Calculations on an O atom (bonded to 1 In, 1 Ga and 1 Zn; to 2 In, 1 Ga and 1 Zn without the defect; 2.74 Å from the defect) at an O vacancy holding one H (charge +1; as H on metal; the missing O was bonded to 1 In, 2 Ga and 1 Zn; nearest metals Ga at 2.0 Å, Ga at 2.0 Å, Zn at 2.1 Å, In at 2.4 Å and Zn at 3.7 Å) in amorphous InGaZnO4 with a low mass density of 5.24 g cm⁻³ with HSE06 on r2SCAN geometries (remark: such values missed their lab check; a learned potential made the glass; the structure isn't a minimum in HSE06) yield an oxygen-17 quadrupolar coupling C_Q of 4.62 MHz.